Computed values

* BOsZr [I4₁md]: DFT (r2SCAN) formation energy -0.32 eV per atom